First-principles data

hexagonal YGaO3 (P6_3cm, #185) was studied in r²SCAN, where its volume equals 12 Å³/atom. Within r²SCAN, the (1 0 3) tetragonal Ti-Pd-Al compound TiPd2Al3 surface (P4/mmm, #123) is found to have an E_surf of 1.5 J/m².